Relaxed structures from a DFT study of As on Si's site near the interface of SiO2 on Si3N4

They can include metastable forms and reference structures, such as a clean host or a free molecule. Learned potentials proposed many of the starting structures, and made any amorphous part.

A periodic cell (AsH22N162O150Si193, net moment 1 μB), relaxed in HSE06:
528
Lattice="11.3 11.3 0 -11.3 11.3 0 0.0291 0.0511 25.4063" pbc="T T T"
O 8.449 8.89 0.031
O -4.994 10.149 0.134
Si -4.435 8.627 0.239
O 6.323 10.184 0.166
O -2.276 5.898 0.343
N 1.822 6.536 0.32
Si 6.905 8.672 0.281
Si -8.082 9.729 0.301
Si 3.224 9.768 0.317
O -0.82 10.601 0.337
O 10.537 10.604 0.347
N -0.58 7.888 0.431
O -2.286 17.213 0.364
N 1.803 17.77 0.356
N -0.566 19.173 0.448
Si -1.692 2.218 0.69
Si -1.667 13.563 0.703
O 5.017 5.986 0.821
N -7.096 8.374 0.807
N 4.212 8.43 0.845
O 5.006 17.225 0.793
O -0.236 2.888 0.929
N 1.679 9.308 0.878
N 1.688 20.561 0.884
Si 1.117 1.942 1.006
O -0.217 14.258 0.955
N -7.523 11.146 1.077
N 3.783 11.179 1.105
Si 1.151 13.333 1.069
Si -5.178 16.133 1.072
Si 6.135 16.1 1.087
Si 3.47 3.87 1.182
N -2.997 3.087 1.306
Si -5.791 10.92 1.273
Si 5.513 10.938 1.305
N -3.001 14.412 1.287
Si 3.483 15.138 1.339
O 2.541 2.565 1.412
Si -1.283 6.62 1.395
Si -1.285 17.924 1.416
N -5.041 12.356 1.594
N 6.269 12.363 1.645
O 2.555 13.851 1.686
N -6.233 14.835 1.654
N 5.092 14.828 1.742
N -4.666 7.973 1.829
N -2.045 12.189 1.843
N 9.255 12.153 1.849
Si 1.534 6.136 1.932
N 6.641 8.007 1.86
Si -0.688 11.141 1.895
Si 10.628 11.128 1.913
N -0.082 5.512 1.976
N -0.093 16.815 2.01
Si 1.528 17.437 1.977
Si -3.539 12.916 2.069
Si 7.778 12.9 2.109
N 0.695 0.874 2.244
N 0.673 12.192 2.222
N 2.716 4.949 2.264
N 2.717 16.268 2.349
N -4.172 5.289 2.423
Si -6.26 8.429 2.373
Si 5.048 8.462 2.402
N -4.194 16.601 2.425
Si 1.309 9.21 2.573
Si 1.312 20.493 2.579
Si -5.808 13.488 2.672
Si 5.523 13.479 2.745
Si -3.25 3.902 2.806
N -6.093 10.072 2.793
N 5.213 10.098 2.829
Si -3.274 15.21 2.795
Si -3.896 6.929 2.947
N -2.139 7.108 2.888
H -1.022 9.057 2.94
N -0.315 9.779 2.856
Si -7.548 11.029 2.868
Si 3.757 11.048 2.897
N -2.146 18.41 2.904
N -0.31 21.065 2.87
N 1.487 7.549 3.049
Si -3.903 18.237 2.96
H -1.02 20.346 2.953
N 1.481 18.845 3.085
Si -0.298 4.615 3.431
N -4.258 13.874 3.39
N 7.083 13.867 3.434
H 3.614 6.945 3.474
N -8.91 10.187 3.512
N 2.386 10.195 3.515
Si -0.324 15.921 3.458
H 3.613 18.221 3.473
N -7.023 12.596 3.585
N 4.305 12.59 3.647
N 0.91 3.422 3.696
N -1.788 3.851 3.733
N -6.889 7.498 3.686
N 4.41 7.52 3.7
N 0.873 14.729 3.748
N -1.817 15.152 3.733
Si 0.72 1.698 3.83
Si 2.415 4.241 3.792
Si 0.707 12.998 3.834
Si 2.377 15.543 3.858
H -1.56 1.884 4.103
H -1.575 13.169 4.095
N -0.824 1.297 4.458
Si -1.632 6.712 4.522
N -0.836 12.583 4.45
Si -1.645 18.016 4.538
N -0.123 5.992 4.622
N -4.469 7.377 4.574
N 6.828 7.382 4.587
N -0.14 17.297 4.647
N 2.44 5.668 4.677
Si 1.358 6.913 4.694
N 2.415 16.971 4.738
Si 1.342 18.22 4.73
N -9.335 12.444 4.908
N 1.957 12.444 4.908
N 3.448 3.529 4.96
N 3.423 14.829 5.008
N -2.852 5.553 5.101
Si -9.403 10.719 5.098
Si 1.892 10.719 5.101
Si -7.771 13.166 5.086
Si 3.519 13.168 5.117
N -2.864 16.854 5.116
Si -6.052 7.205 5.154
Si 5.246 7.212 5.162
H -3.901 13.767 5.197
H 7.426 13.774 5.203
Si -2.254 4.022 5.452
Si -2.276 15.317 5.451
N 0.325 10.411 5.673
N 0.329 21.714 5.672
N -2.026 7.774 5.835
Si -1.017 11.607 5.779
Si 10.287 11.61 5.78
Si 3.31 4.988 5.928
Si -3.506 6.845 5.912
N -3.246 14.006 5.949
Si -3.514 18.147 5.926
N -2.035 19.075 5.85
N 4.866 5.667 6.012
N 8.074 14.017 5.962
Si 3.309 16.294 5.965
N 4.872 16.964 6.015
N 1.871 7.683 6.188
N -8.227 10.139 6.237
N 3.068 10.139 6.241
N 1.858 18.997 6.216
N -2.378 10.677 6.269
N 8.923 10.681 6.271
H -0.432 4.997 6.366
H -5.747 10.666 6.418
H 5.549 10.669 6.424
H -0.452 16.287 6.356
N -6.233 8.27 6.55
N 5.066 8.276 6.555
N -1.126 15.588 6.645
N -1.115 4.307 6.652
N -7.116 12.834 6.665
N 4.174 12.831 6.69
Si -7.942 8.521 6.796
Si 3.357 8.518 6.788
Si -2.002 9.079 6.884
Si -2.006 20.384 6.892
Si -7.019 11.131 6.963
Si 4.277 11.128 6.972
N -0.57 0.846 7.32
N 2.278 5.158 7.34
N -0.57 12.147 7.317
N -4.291 6.55 7.386
Si 0.353 10.636 7.379
N 2.286 16.471 7.377
Si -5.512 16.57 7.425
Si 5.798 16.569 7.425
N -4.301 17.852 7.397
Si 0.355 21.936 7.378
Si -3.832 13.785 7.543
Si 7.474 13.789 7.548
N -5.235 14.842 7.643
N 6.067 14.84 7.647
Si 1.833 6.783 7.721
N -3.603 9.155 7.728
N 7.693 9.16 7.733
Si -3.319 10.889 7.742
Si 7.98 10.894 7.743
Si 1.835 18.093 7.745
Si -4.969 8.129 7.843
Si 6.326 8.134 7.848
N -0.54 9.279 7.944
N -4.503 12.165 7.91
N 6.797 12.169 7.913
N -0.541 20.581 7.949
N -9.667 11.505 8.137
N 1.63 11.505 8.14
Si -6.62 13.844 8.075
Si 4.68 13.845 8.088
Si -1.041 3.792 8.242
Si -1.044 15.089 8.238
N 0.591 3.153 8.268
N 3.164 7.682 8.313
N 0.59 14.454 8.268
N 3.172 18.991 8.325
Si 0.536 1.49 8.409
Si 0.533 12.791 8.409
N -2.367 2.713 8.504
N -2.372 14.01 8.498
Si 1.964 4.062 8.612
Si 1.96 15.362 8.63
N -7.085 10.845 8.69
N 4.214 10.841 8.699
N 4.899 5.539 8.842
N 4.913 16.841 8.843
N 0.588 6.945 8.923
N -8.03 14.383 8.868
N 3.27 14.389 8.882
N 0.589 18.251 8.942
N -2.424 11.157 9.182
N 8.877 11.159 9.182
Si -5.636 11.668 9.227
Si 5.663 11.668 9.231
Si 0.244 8.597 9.29
Si 0.241 19.903 9.298
Si 4.297 7.013 9.432
Si -8.706 10.968 9.426
Si 2.592 10.967 9.429
Si 4.306 18.313 9.435
N -5.673 8.142 9.457
N 5.617 8.144 9.458
N -1.074 4.858 9.583
Si -1.892 12.754 9.574
Si 9.412 12.753 9.576
N -1.075 16.155 9.581
H -6.027 16.282 9.6
H 5.284 16.282 9.601
N -6.204 13.157 9.697
N 5.095 13.155 9.706
N 1.694 9.542 9.858
N 1.692 20.848 9.861
N -0.208 1.262 9.967
N -0.212 12.563 9.966
H -1.912 4.816 10.142
N 1.72 4.836 10.144
H -1.931 16.147 10.114
Si 0.254 5.74 10.19
N 1.71 16.128 10.162
Si 0.249 17.038 10.199
N -4.833 10.647 10.29
N 6.469 10.645 10.291
Si -7.734 13.595 10.404
Si 3.564 13.593 10.413
Si -3.248 11.177 10.672
Si 8.053 11.177 10.671
N -8.89 12.292 10.659
N 2.407 12.291 10.663
Si -5.424 9.135 10.836
Si 5.872 9.134 10.837
N -0.392 8.673 10.881
N -0.392 19.98 10.891
N 3.869 6.49 11.027
H -2.499 7.033 11.036
N -2.858 12.873 10.97
N 8.446 12.872 10.972
N 3.869 17.788 11.027
H -2.496 18.338 11.031
Si 2.932 5.02 11.338
Si 2.93 16.319 11.346
Si 0.655 0.855 11.366
Si 0.65 12.155 11.366
Si 1.175 9.206 11.455
Si 1.178 20.509 11.459
N -7.632 14.772 11.702
N 3.667 14.772 11.709
N -0.125 6.249 11.829
Si -1.324 7.532 11.762
N -0.128 17.551 11.836
Si -1.324 18.835 11.765
O -4.243 8.744 11.915
O 7.055 8.739 11.913
N -6.819 9.164 11.905
N 4.479 9.163 11.907
N -2.592 10.757 12.227
N 8.709 10.754 12.226
Si -7.53 7.631 12.31
Si 3.769 7.631 12.312
N -10.344 10.674 12.268
N 0.948 10.671 12.264
N 2.042 8.012 12.391
N 2.044 19.313 12.392
Si -2.217 12.47 12.483
Si 9.086 12.467 12.484
N -0.508 1.588 12.59
N -0.513 12.889 12.59
O 2.236 5.413 12.766
O 2.238 16.718 12.774
Si 1.158 6.612 12.923
O -5.704 16.03 12.946
O 5.601 16.033 12.939
Si 1.158 17.916 12.928
Si -3.855 9.935 12.997
Si 7.444 9.932 12.992
N -5.205 11.056 13.024
N 6.093 11.055 13.024
N -1.689 8.161 13.314
Si -6.678 10.234 13.303
Si 4.618 10.233 13.305
Si -6.783 14.825 13.252
Si 4.523 14.828 13.253
N -1.696 19.455 13.318
H -1.117 8.973 13.516
O -8.023 11.117 13.503
O 3.269 11.111 13.504
H -1.126 20.267 13.524
O -5.9 13.531 13.584
O 5.406 13.534 13.585
N -6.64 7.05 13.748
O -3.263 12.943 13.657
O 8.039 12.938 13.658
N 4.653 7.048 13.752
Si -9.583 10.745 13.786
Si 1.708 10.742 13.784
Si -5.289 5.959 13.912
O -3.843 6.75 13.888
Si -4.791 12.442 13.944
Si 6.511 12.44 13.944
Si -5.3 17.253 13.926
O -3.852 18.039 13.903
Si 0.117 1.876 14.131
Si 0.113 13.178 14.132
O 1.163 3.095 14.22
O 1.163 14.393 14.21
O 0.841 6.881 14.502
Si -2.887 7.939 14.517
O 0.842 18.19 14.506
Si -2.894 19.232 14.519
O 3.586 3.719 14.612
N -3.729 9.44 14.649
N 7.57 9.436 14.641
O -10.347 11.876 14.611
O 0.942 11.871 14.608
O 3.589 15.023 14.61
O 1.511 9.426 14.667
O 1.526 20.73 14.672
N -6.446 9.543 14.888
N 4.852 9.541 14.888
O -1.057 2.121 15.19
Si -6.777 7.916 15.238
Si 4.517 7.916 15.241
O -1.058 13.428 15.195
O -5.096 5.163 15.322
O -5.124 16.456 15.338
Si 2.235 3.291 15.432
Si 1.529 8.022 15.447
Si 2.234 14.594 15.423
O -4.903 11.831 15.458
O 6.397 11.827 15.456
Si 1.538 19.327 15.452
Si -5.018 10.194 15.628
Si 6.287 10.189 15.617
O 3.047 7.633 15.825
O 3.055 18.929 15.824
O -2.184 7.756 15.957
O -2.194 19.056 15.961
O -5.663 7.399 16.325
O 5.622 7.393 16.335
O -8.887 13.184 16.273
O 2.404 13.182 16.255
O 1.535 4.375 16.47
O 1.536 15.682 16.456
Si -4.964 5.97 16.711
Si -4.981 17.265 16.727
Si -1.065 1.976 16.79
Si -1.065 13.285 16.796
O -0.8 17.099 16.836
O -0.789 5.805 16.852
O 0.82 8.243 16.872
O 0.828 19.55 16.876
Si -1.999 6.797 17.242
O -5.177 9.983 17.242
O 6.149 9.962 17.227
O 8.745 12.842 17.157
O -2.56 12.877 17.175
Si -2.008 18.089 17.238
O 0.083 0.963 17.279
O -3.475 6.105 17.338
O 0.075 12.256 17.276
O -3.483 17.397 17.335
Si 0.209 4.661 17.404
Si -9.612 12.202 17.397
Si 1.682 12.196 17.378
Si 0.214 15.971 17.395
O -0.729 3.366 17.499
O -9.332 10.581 17.506
O 1.964 10.574 17.487
O -0.708 14.666 17.509
O 5.478 16.423 17.742
O -5.829 16.431 17.78
Si 1.217 9.248 18.094
Si 1.217 20.552 18.104
O 4.681 14.092 18.384
Si 7.969 13.075 18.543
O -6.64 14.105 18.466
Si -5.476 10.78 18.63
Si 5.827 10.763 18.604
Si -3.338 13.1 18.561
O 7.275 14.539 18.595
O -4.042 14.558 18.632
O -1.642 7.519 18.663
O -0.205 9.696 18.732
O -4.468 12.005 18.703
O 6.83 11.991 18.698
O 2.261 12.867 18.737
Si 5.804 15.206 18.737
O -1.649 18.809 18.659
O -0.209 20.986 18.743
O -6.924 11.477 18.823
O 4.377 11.461 18.754
O -9.051 12.873 18.764
Si -5.513 15.222 18.788
O 0.584 5.051 18.913
O 0.588 16.384 18.896
Si 3.825 12.939 19.134
O 2.086 8.383 19.186
Si -7.498 12.947 19.203
O 2.095 19.695 19.191
Si -1.333 20.14 19.549
Si -1.318 8.851 19.551
O -2.262 12.803 19.718
O 9.047 12.768 19.697
O -2.734 9.581 19.783
O 8.549 9.571 19.768
O -5.258 9.836 19.934
O 6.021 9.818 19.911
O -5.588 15.927 20.231
O 5.74 15.925 20.174
O 3.833 17.864 20.219
O 3.813 6.559 20.267
Si 0.707 4.966 20.515
Si 2.481 7.475 20.49
Si 0.735 16.265 20.497
Si 2.5 18.768 20.478
O 3.917 13.401 20.677
O 1.839 15.108 20.727
O 1.806 3.82 20.803
Si 7.35 9.829 20.842
O -7.446 13.397 20.757
O 1.282 6.442 20.928
Si -3.927 9.838 20.862
O 1.308 17.736 20.917
Si 4.819 5.617 21.143
O -0.685 8.762 21.056
Si 4.838 16.908 21.083
O -0.721 20.044 21.062
Si 8.929 12.276 21.233
O -0.673 4.542 21.308
Si -2.34 12.294 21.25
O -0.648 15.841 21.286
O -3.637 11.321 21.503
O 7.625 11.316 21.475
Si 3.131 14.537 21.512
Si 3.084 3.241 21.597
O -1.065 11.374 21.607
O 10.192 11.35 21.627
O 2.843 8.484 21.713
O 2.859 19.758 21.719
O 3.96 4.544 22.026
O -5.507 6.527 21.979
O 5.792 6.53 22.025
O -4.025 8.697 22.009
O 7.255 8.706 22.002
O -2.343 13.709 22.041
O 8.873 13.709 21.995
O 3.995 15.834 21.96
Si -0.46 9.977 22.14
Si -0.487 21.254 22.148
Si -1.304 3.506 22.435
O 1.113 10.3 22.376
O 1.093 21.558 22.366
Si -1.263 14.855 22.461
O 2.654 13.758 22.819
O -0.091 2.534 22.867
Si -4.484 7.388 22.874
Si 6.816 7.416 22.901
O -8.705 13.8 22.924
Si -9.131 9.207 22.963
Si 2.186 9.243 22.968
O -0.02 13.99 23.003
O -3.211 6.458 23.271
O -3.195 17.801 23.278
O -1.175 9.486 23.5
O -1.174 20.763 23.522
Si 1.235 2.711 23.742
O -1.984 4.282 23.688
Si 1.402 14.241 23.685
O -1.976 15.636 23.69
O 1.256 8.192 23.79
O 1.456 15.918 23.758
O 1.27 19.444 23.8
O 3.771 6.759 23.977
O 3.677 17.842 24.014
O -8.093 9.828 24.056
O 3.213 9.865 24.071
O 1.097 4.263 24.28
As 2.423 5.559 24.345
Si -2.963 5.339 24.431
N -5.184 7.78 24.389
N 6.175 7.827 24.435
Si -2.964 16.679 24.436
Si 2.544 16.801 24.592
H -1.752 13.126 24.739
H 9.48 13.084 24.728
O 1.287 1.545 24.869
O 1.494 13.192 24.916
O 3.485 4.367 25.037
O -4.372 4.753 25.027
O -4.379 16.094 25.015
Si -6.59 7.164 25.135
Si -1.352 9.284 25.088
Si -1.312 20.589 25.117
Si 4.749 7.239 25.177
O 3.358 15.537 25.197
O -2.864 8.881 25.344
Si 1.07 8.048 25.382
Si 1.084 19.287 25.392
